Relaxed structures from a DFT study of Ni on Al's site at the threading edge (a-type) dislocation in AlN (P63mc)

They can include metastable forms and reference structures, such as a clean host or a free molecule. Learned potentials proposed many of the starting structures, and made any amorphous part.

The defect in the dipole's cell (Al339N340Ni, net moment 3 μB), relaxed in r2SCAN:
680
Lattice="26.4386 0 -0.0002 1.6211 26.9622 -0.0001 0 0 9.9566" pbc="T T T"
Ni 19.883 22.049 0.02
N 9.001 9.064 1.821
N 22.24 16.203 1.836
N 23.63 18.93 1.824
N 19.872 22.059 1.836
N 22.154 0.145 1.901
N 18.883 0.199 1.902
N 25.449 0.235 1.899
N 2.338 0.408 1.897
N 15.551 0.399 1.9
N 5.66 0.588 1.898
N 12.235 0.592 1.9
N 8.95 0.675 1.9
N 20.544 2.823 1.896
N 23.776 2.821 1.896
N 0.606 2.916 1.897
N 17.296 2.918 1.899
N 3.922 3.086 1.898
N 13.988 3.106 1.9
N 7.283 3.301 1.901
N 10.634 3.318 1.902
N 18.992 5.531 1.894
N 22.17 5.478 1.892
N 25.356 5.507 1.893
N 2.14 5.625 1.897
N 15.786 5.663 1.9
N 5.433 5.84 1.905
N 12.498 5.889 1.907
N 8.985 6.252 1.932
N 20.66 8.196 1.884
N 23.722 8.173 1.883
N 17.622 8.312 1.885
N 26.779 8.252 1.883
N 3.346 8.435 1.88
N 14.643 8.505 1.882
N 6.231 8.723 1.858
N 11.778 8.783 1.856
N 22.206 10.88 1.874
N 25.195 10.912 1.874
N 19.23 10.983 1.877
N 1.706 11.088 1.876
N 16.302 11.191 1.881
N 4.61 11.345 1.872
N 13.397 11.411 1.872
N 7.501 11.611 1.858
N 10.496 11.633 1.858
N 20.746 13.63 1.867
N 23.699 13.565 1.862
N 26.622 13.737 1.87
N 17.853 13.89 1.881
N 3.084 13.997 1.875
N 14.929 14.079 1.877
N 6.007 14.222 1.871
N 9 14.31 1.869
N 11.997 14.258 1.872
N 25.125 16.354 1.856
N 19.408 16.593 1.882
N 1.559 16.653 1.875
N 16.463 16.755 1.879
N 4.495 16.863 1.876
N 13.51 16.912 1.878
N 7.488 16.977 1.876
N 10.507 16.992 1.877
N 21.068 19.306 1.88
N 26.387 19.294 1.87
N 18.076 19.41 1.877
N 2.892 19.496 1.877
N 5.916 19.623 1.88
N 15.09 19.562 1.883
N 8.981 19.678 1.882
N 12.048 19.657 1.883
N 24.053 21.762 1.9
N 27.379 22.027 1.892
N 4.171 22.201 1.89
N 16.827 22.161 1.894
N 7.363 22.308 1.889
N 10.53 22.337 1.889
N 13.683 22.287 1.89
N 22.121 24.411 1.911
N 25.479 24.499 1.904
N 2.388 24.702 1.896
N 18.721 24.667 1.906
N 5.685 24.872 1.894
N 15.418 24.856 1.897
N 8.939 24.971 1.895
N 12.17 24.968 1.896
Al 22.238 17.919 2.446
Al 18.906 2.014 2.475
Al 22.157 1.959 2.475
Al 25.427 2.037 2.475
Al 2.296 2.2 2.476
Al 15.605 2.197 2.477
Al 5.632 2.388 2.477
Al 12.278 2.398 2.477
Al 8.959 2.488 2.477
Al 20.57 4.624 2.477
Al 23.767 4.621 2.477
Al 0.552 4.71 2.478
Al 17.362 4.719 2.478
Al 3.823 4.873 2.481
Al 14.1 4.898 2.481
Al 7.174 5.086 2.504
Al 10.736 5.114 2.497
Al 19.104 7.329 2.481
Al 22.185 7.274 2.479
Al 25.276 7.303 2.48
Al 1.91 7.416 2.483
Al 16.057 7.459 2.483
Al 4.917 7.607 2.485
Al 13.078 7.655 2.485
Al 7.759 7.916 2.489
Al 10.27 7.957 2.495
Al 20.69 9.987 2.479
Al 23.71 9.962 2.478
Al 26.72 10.044 2.479
Al 17.704 10.11 2.481
Al 3.242 10.232 2.478
Al 14.77 10.308 2.478
Al 6.145 10.502 2.474
Al 11.872 10.555 2.475
Al 9.005 10.762 2.473
Al 22.207 12.657 2.474
Al 25.203 12.69 2.475
Al 19.234 12.77 2.478
Al 1.706 12.88 2.475
Al 16.329 12.996 2.477
Al 4.612 13.134 2.475
Al 13.41 13.198 2.477
Al 7.524 13.362 2.478
Al 10.487 13.383 2.478
Al 23.718 15.321 2.469
Al 20.73 15.397 2.475
Al 26.64 15.516 2.472
Al 17.876 15.698 2.475
Al 3.089 15.79 2.475
Al 14.941 15.87 2.478
Al 6.02 15.996 2.478
Al 11.989 16.031 2.478
Al 9.001 16.08 2.478
Al 25.098 18.114 2.465
Al 1.485 18.447 2.475
Al 19.519 18.42 2.469
Al 16.54 18.544 2.478
Al 4.439 18.647 2.476
Al 13.544 18.697 2.477
Al 7.463 18.757 2.476
Al 10.51 18.773 2.477
Al 22.737 20.445 2.456
Al 25.849 21.027 2.458
Al 18.33 21.169 2.455
Al 2.617 21.265 2.467
Al 15.217 21.347 2.471
Al 5.798 21.404 2.472
Al 12.092 21.443 2.475
Al 8.954 21.462 2.474
Al 23.841 23.574 2.469
Al 20.364 23.757 2.456
Al 27.213 23.806 2.47
Al 17.013 23.944 2.469
Al 4.078 23.984 2.472
Al 7.333 24.096 2.473
Al 10.551 24.128 2.474
Al 13.765 24.076 2.473
Al 22.135 26.26 2.472
Al 25.44 26.312 2.473
Al 2.333 26.492 2.474
Al 18.793 26.464 2.471
Al 5.654 26.664 2.474
Al 15.474 26.651 2.474
Al 8.94 26.77 2.474
Al 12.196 26.767 2.474
N 7.726 7.833 4.343
N 10.299 7.857 4.345
N 9.008 10.732 4.33
N 23.727 15.293 4.343
N 22.232 17.861 4.306
N 25.089 18.099 4.333
N 18.904 2.036 4.388
N 22.157 1.977 4.387
N 25.429 2.061 4.385
N 2.298 2.229 4.386
N 15.603 2.224 4.388
N 5.638 2.417 4.391
N 12.275 2.423 4.392
N 8.961 2.511 4.392
N 20.571 4.636 4.382
N 23.767 4.634 4.381
N 0.549 4.728 4.382
N 17.366 4.733 4.384
N 3.821 4.896 4.386
N 14.105 4.917 4.388
N 7.197 5.123 4.394
N 10.728 5.141 4.395
N 19.109 7.325 4.373
N 22.185 7.274 4.373
N 25.272 7.303 4.372
N 1.898 7.41 4.37
N 16.073 7.446 4.372
N 4.888 7.584 4.364
N 13.112 7.626 4.365
N 20.687 9.976 4.367
N 23.711 9.954 4.366
N 26.727 10.031 4.366
N 17.697 10.091 4.369
N 3.249 10.213 4.366
N 14.766 10.285 4.368
N 6.151 10.475 4.356
N 11.87 10.524 4.355
N 22.204 12.641 4.359
N 19.217 12.746 4.363
N 25.215 12.672 4.358
N 1.723 12.86 4.363
N 16.315 12.972 4.369
N 4.629 13.112 4.363
N 13.398 13.176 4.364
N 7.534 13.342 4.353
N 10.482 13.363 4.353
N 20.71 15.364 4.352
N 26.652 15.499 4.356
N 17.862 15.671 4.368
N 3.102 15.77 4.365
N 14.932 15.854 4.369
N 6.029 15.982 4.363
N 11.983 16.018 4.364
N 9.003 16.068 4.362
N 1.478 18.428 4.364
N 19.509 18.377 4.363
N 16.549 18.539 4.373
N 4.437 18.638 4.369
N 13.546 18.689 4.372
N 7.462 18.753 4.37
N 10.509 18.768 4.371
N 22.655 20.531 4.377
N 25.818 21.037 4.389
N 18.384 21.191 4.364
N 2.604 21.273 4.383
N 5.793 21.412 4.38
N 12.098 21.447 4.379
N 15.235 21.35 4.379
N 8.954 21.469 4.378
N 23.83 23.597 4.397
N 20.355 23.753 4.371
N 27.207 23.831 4.387
N 4.077 24.007 4.384
N 17.021 23.964 4.388
N 7.334 24.115 4.383
N 10.554 24.143 4.383
N 13.769 24.091 4.385
N 22.127 26.275 4.393
N 25.44 26.338 4.39
N 2.335 26.523 4.386
N 18.793 26.498 4.385
N 5.657 26.693 4.387
N 15.474 26.677 4.389
N 8.943 26.793 4.387
N 12.197 26.788 4.388
Al 5.423 5.85 4.942
Al 12.514 5.896 4.94
Al 8.993 6.31 4.863
Al 9.003 9.005 4.943
Al 23.581 18.913 4.947
Al 18.879 0.232 4.966
Al 22.155 0.17 4.963
Al 25.453 0.265 4.963
Al 2.341 0.439 4.964
Al 15.547 0.432 4.967
Al 5.663 0.613 4.963
Al 12.234 0.615 4.963
Al 8.951 0.694 4.962
Al 20.544 2.843 4.964
Al 23.778 2.842 4.963
Al 0.608 2.942 4.962
Al 17.295 2.942 4.963
Al 3.923 3.114 4.96
Al 13.989 3.131 4.961
Al 7.284 3.33 4.955
Al 10.634 3.342 4.955
Al 18.997 5.54 4.962
Al 22.171 5.488 4.963
Al 25.353 5.52 4.962
Al 2.132 5.638 4.958
Al 15.797 5.672 4.957
Al 20.66 8.193 4.966
Al 23.722 8.172 4.965
Al 26.778 8.248 4.965
Al 17.625 8.302 4.966
Al 3.341 8.423 4.965
Al 14.65 8.487 4.966
Al 6.234 8.691 4.957
Al 11.774 8.744 4.957
Al 22.204 10.869 4.967
Al 25.202 10.901 4.967
Al 19.222 10.966 4.968
Al 1.717 11.072 4.965
Al 16.292 11.169 4.966
Al 4.624 11.323 4.963
Al 13.386 11.387 4.965
Al 7.515 11.582 4.962
Al 10.488 11.605 4.962
Al 23.705 13.547 4.966
Al 20.734 13.607 4.968
Al 26.636 13.72 4.964
Al 17.839 13.863 4.964
Al 3.101 13.975 4.964
Al 14.916 14.057 4.967
Al 6.022 14.202 4.965
Al 11.985 14.238 4.966
Al 9.002 14.294 4.964
Al 22.238 16.173 4.959
Al 25.125 16.339 4.961
Al 19.397 16.549 4.963
Al 1.568 16.631 4.964
Al 16.458 16.738 4.97
Al 4.503 16.846 4.967
Al 13.503 16.897 4.969
Al 7.491 16.966 4.967
Al 10.505 16.982 4.967
Al 21.099 19.139 4.992
Al 26.357 19.27 4.968
Al 18.104 19.397 4.98
Al 2.876 19.483 4.97
Al 5.911 19.618 4.969
Al 15.096 19.552 4.973
Al 8.98 19.676 4.968
Al 12.05 19.652 4.97
Al 24.036 21.77 4.963
Al 27.366 22.038 4.965
Al 4.165 22.213 4.967
Al 16.837 22.173 4.975
Al 7.361 22.318 4.966
Al 10.533 22.345 4.967
Al 13.691 22.292 4.97
Al 22.126 24.444 4.969
Al 25.482 24.529 4.965
Al 2.388 24.729 4.965
Al 18.702 24.723 4.975
Al 5.686 24.894 4.965
Al 15.416 24.878 4.969
Al 8.941 24.989 4.965
Al 12.171 24.983 4.965
Al 19.848 22.117 5.073
N 6.231 8.723 6.836
N 11.778 8.783 6.835
N 9.001 9.064 6.8
N 7.501 11.611 6.836
N 10.496 11.634 6.836
N 20.746 13.627 6.845
N 23.7 13.562 6.84
N 26.622 13.737 6.848
N 6.007 14.222 6.849
N 9 14.311 6.847
N 11.997 14.258 6.85
N 22.244 16.194 6.815
N 25.125 16.356 6.834
N 23.627 18.939 6.804
N 26.388 19.295 6.848
N 19.976 22.003 6.847
N 22.152 0.145 6.878
N 18.881 0.202 6.882
N 25.449 0.235 6.877
N 2.338 0.408 6.875
N 15.551 0.402 6.879
N 5.66 0.587 6.876
N 12.236 0.592 6.878
N 8.95 0.675 6.878
N 20.544 2.824 6.875
N 23.775 2.821 6.874
N 0.606 2.916 6.875
N 17.296 2.919 6.877
N 3.922 3.086 6.876
N 13.988 3.107 6.878
N 7.283 3.301 6.879
N 10.634 3.318 6.88
N 18.992 5.531 6.872
N 22.17 5.478 6.87
N 25.356 5.507 6.871
N 2.14 5.625 6.875
N 15.786 5.663 6.878
N 5.433 5.84 6.883
N 12.498 5.89 6.886
N 8.984 6.252 6.91
N 20.66 8.196 6.862
N 23.722 8.173 6.861
N 17.622 8.312 6.863
N 26.779 8.252 6.861
N 3.346 8.435 6.858
N 14.643 8.505 6.86
N 22.206 10.879 6.852
N 25.195 10.911 6.852
N 19.23 10.982 6.856
N 1.706 11.088 6.854
N 16.301 11.191 6.859
N 4.61 11.345 6.85
N 13.397 11.412 6.851
N 17.852 13.887 6.859
N 3.084 13.997 6.854
N 14.929 14.08 6.855
N 19.403 16.582 6.86
N 1.56 16.653 6.853
N 16.464 16.758 6.857
N 4.495 16.863 6.854
N 13.51 16.913 6.857
N 7.488 16.977 6.854
N 10.508 16.992 6.855
N 21.071 19.234 6.861
N 18.087 19.415 6.852
N 2.892 19.496 6.855
N 5.917 19.623 6.859
N 15.093 19.564 6.862
N 8.982 19.678 6.86
N 12.05 19.657 6.861
N 24.046 21.762 6.88
N 27.376 22.026 6.87
N 4.17 22.201 6.868
N 16.844 22.158 6.864
N 7.363 22.308 6.867
N 10.532 22.337 6.867
N 13.689 22.285 6.868
N 22.119 24.411 6.885
N 25.478 24.499 6.882
N 2.388 24.702 6.874
N 18.716 24.68 6.877
N 5.685 24.872 6.873
N 15.419 24.856 6.875
N 8.939 24.971 6.873
N 12.171 24.967 6.874
Al 23.721 15.317 7.449
Al 22.249 17.907 7.438
Al 25.096 18.119 7.441
Al 22.69 20.456 7.426
Al 25.841 21.026 7.437
Al 18.401 21.191 7.441
Al 2.615 21.265 7.445
Al 5.798 21.404 7.45
Al 23.832 23.574 7.447
Al 27.211 23.806 7.448
Al 17.019 23.941 7.449
Al 4.078 23.984 7.45
Al 18.906 2.015 7.455
Al 22.156 1.957 7.453
Al 25.426 2.037 7.454
Al 2.296 2.2 7.455
Al 15.605 2.198 7.457
Al 5.632 2.388 7.455
Al 12.278 2.398 7.455
Al 8.959 2.488 7.455
Al 20.57 4.625 7.456
Al 23.767 4.62 7.455
Al 0.552 4.71 7.457
Al 17.362 4.72 7.457
Al 3.824 4.873 7.459
Al 14.099 4.898 7.46
Al 7.174 5.086 7.482
Al 10.736 5.114 7.476
Al 19.104 7.329 7.459
Al 22.185 7.274 7.458
Al 25.276 7.302 7.458
Al 1.91 7.415 7.461
Al 16.057 7.459 7.462
Al 4.917 7.607 7.464
Al 13.078 7.655 7.463
Al 7.759 7.915 7.467
Al 10.27 7.957 7.474
Al 20.69 9.987 7.457
Al 23.71 9.962 7.456
Al 26.721 10.043 7.457
Al 17.703 10.11 7.459
Al 3.242 10.232 7.456
Al 14.77 10.307 7.457
Al 6.145 10.502 7.452
Al 11.872 10.555 7.454
Al 9.005 10.762 7.451
Al 22.208 12.656 7.453
Al 25.204 12.689 7.453
Al 19.233 12.769 7.457
Al 1.706 12.88 7.454
Al 16.328 12.995 7.455
Al 4.612 13.134 7.453
Al 13.41 13.198 7.455
Al 7.524 13.362 7.456
Al 10.487 13.383 7.456
Al 20.73 15.395 7.453
Al 26.64 15.518 7.45
Al 17.873 15.695 7.456
Al 3.089 15.79 7.454
Al 14.942 15.872 7.456
Al 6.02 15.996 7.456
Al 11.99 16.032 7.457
Al 9.001 16.08 7.456
Al 1.485 18.447 7.453
Al 19.517 18.407 7.457
Al 4.439 18.647 7.454
Al 16.549 18.551 7.455
Al 13.547 18.698 7.456
Al 7.463 18.757 7.455
Al 10.511 18.773 7.455
Al 15.233 21.35 7.453
Al 12.096 21.443 7.453
Al 8.955 21.462 7.452
Al 20.349 23.697 7.456
Al 7.333 24.096 7.451
Al 10.552 24.128 7.452
Al 13.767 24.075 7.452
Al 22.129 26.253 7.452
Al 25.438 26.312 7.451
Al 2.332 26.492 7.452
Al 18.792 26.46 7.461
Al 5.654 26.664 7.452
Al 15.475 26.651 7.453
Al 8.94 26.77 7.452
Al 12.197 26.767 7.453
N 1.898 7.41 9.348
N 4.888 7.584 9.342
N 13.112 7.626 9.343
N 7.726 7.833 9.322
N 10.299 7.857 9.323
N 20.687 9.976 9.345
N 23.711 9.954 9.344
N 26.727 10.031 9.344
N 17.697 10.091 9.347
N 3.249 10.213 9.344
N 14.767 10.285 9.347
N 6.151 10.475 9.334
N 11.869 10.524 9.333
N 9.008 10.732 9.308
N 22.204 12.642 9.338
N 19.217 12.746 9.342
N 25.215 12.673 9.337
N 1.723 12.86 9.341
N 16.316 12.972 9.347
N 4.629 13.112 9.341
N 13.398 13.175 9.342
N 7.534 13.342 9.331
N 10.482 13.363 9.332
N 23.724 15.296 9.322
N 20.71 15.364 9.33
N 26.652 15.498 9.334
N 17.865 15.672 9.349
N 3.102 15.769 9.343
N 14.931 15.851 9.347
N 6.029 15.981 9.341
N 11.982 16.017 9.343
N 9.002 16.068 9.34
N 22.219 17.87 9.3
N 25.091 18.096 9.31
N 1.478 18.428 9.343
N 4.437 18.638 9.348
N 7.462 18.753 9.348
N 10.508 18.768 9.349
N 22.68 20.518 9.35
N 18.304 21.162 9.333
N 18.903 2.032 9.367
N 22.159 1.978 9.365
N 25.429 2.062 9.364
N 2.299 2.23 9.364
N 15.603 2.222 9.368
N 5.638 2.417 9.369
N 12.275 2.423 9.371
N 8.96 2.511 9.37
N 20.571 4.635 9.36
N 23.767 4.634 9.359
N 0.549 4.728 9.36
N 17.366 4.732 9.363
N 3.821 4.896 9.365
N 14.105 4.916 9.367
N 7.197 5.123 9.372
N 10.728 5.141 9.374
N 19.109 7.325 9.352
N 22.185 7.274 9.351
N 25.272 7.303 9.35
N 16.073 7.446 9.35
N 19.511 18.383 9.351
N 16.541 18.53 9.35
N 13.543 18.689 9.351
N 25.823 21.037 9.368
N 2.605 21.273 9.361
N 5.793 21.412 9.358
N 12.094 21.448 9.357
N 15.222 21.353 9.36
N 8.953 21.469 9.356
N 23.833 23.597 9.377
N 20.368 23.818 9.36
N 27.208 23.831 9.366
N 4.077 24.007 9.363
N 17.016 23.964 9.367
N 7.334 24.115 9.361
N 10.553 24.143 9.361
N 13.767 24.092 9.364
N 22.135 26.28 9.373
N 25.442 26.338 9.368
N 2.335 26.523 9.365
N 18.787 26.486 9.374
N 5.657 26.693 9.365
N 15.472 26.677 9.367
N 8.943 26.793 9.365
N 12.196 26.789 9.366
Al 8.993 6.31 9.841
Al 18.876 0.222 9.939
Al 22.157 0.171 9.94
Al 25.453 0.265 9.941
Al 2.341 0.439 9.942
Al 15.549 0.425 9.943
Al 5.663 0.613 9.941
Al 12.234 0.614 9.941
Al 8.951 0.695 9.94
Al 20.544 2.841 9.941
Al 23.778 2.843 9.941
Al 0.608 2.942 9.94
Al 17.295 2.939 9.94
Al 3.923 3.114 9.939
Al 13.989 3.129 9.939
Al 7.284 3.33 9.933
Al 10.634 3.341 9.933
Al 18.997 5.539 9.94
Al 22.171 5.488 9.941
Al 25.353 5.52 9.94
Al 2.132 5.638 9.936
Al 15.797 5.671 9.936
Al 5.423 5.85 9.92
Al 12.514 5.896 9.918
Al 20.66 8.192 9.944
Al 23.722 8.172 9.944
Al 26.778 8.248 9.944
Al 17.625 8.302 9.944
Al 3.341 8.423 9.944
Al 14.651 8.486 9.944
Al 6.234 8.691 9.935
Al 11.774 8.744 9.935
Al 9.003 9.005 9.921
Al 22.204 10.87 9.945
Al 25.201 10.902 9.945
Al 19.222 10.967 9.946
Al 1.717 11.072 9.944
Al 16.293 11.169 9.944
Al 4.624 11.323 9.941
Al 13.386 11.387 9.943
Al 7.515 11.582 9.94
Al 10.488 11.604 9.941
Al 23.704 13.549 9.944
Al 20.734 13.609 9.945
Al 26.636 13.72 9.942
Al 17.84 13.864 9.942
Al 3.101 13.975 9.942
Al 14.916 14.056 9.945
Al 6.022 14.202 9.943
Al 11.985 14.238 9.944
Al 9.002 14.294 9.942
Al 22.234 16.179 9.937
Al 25.126 16.339 9.939
Al 1.568 16.631 9.942
Al 19.403 16.559 9.939
Al 16.457 16.735 9.947
Al 4.503 16.846 9.945
Al 13.502 16.897 9.947
Al 7.491 16.966 9.945
Al 10.505 16.982 9.946
Al 23.582 18.91 9.918
Al 21.102 19.214 9.94
Al 26.357 19.27 9.945
Al 18.093 19.396 9.949
Al 2.877 19.483 9.948
Al 5.911 19.618 9.947
Al 15.094 19.555 9.947
Al 8.979 19.676 9.946
Al 12.049 19.653 9.947
Al 24.036 21.764 9.93
Al 27.368 22.038 9.942
Al 4.165 22.214 9.945
Al 16.839 22.17 9.947
Al 7.361 22.318 9.945
Al 10.531 22.345 9.945
Al 13.686 22.293 9.946
Al 22.123 24.443 9.937
Al 25.482 24.528 9.941
Al 2.388 24.729 9.943
Al 18.726 24.679 9.946
Al 5.686 24.895 9.943
Al 15.419 24.876 9.943
Al 8.94 24.989 9.943
Al 12.171 24.984 9.943
